Computed values

## oxygen vacancy (V_O) in amorphous indium gallium zinc oxide with In:Ga:Zn = 1:3:2, 168-atom model no. 1, E_F = E_CBM, chemical potential from ½O2
HISS results
remark: a learned potential made the glass; not checked against measurements
min. E_f over sites (charge state 0): 3.29 eV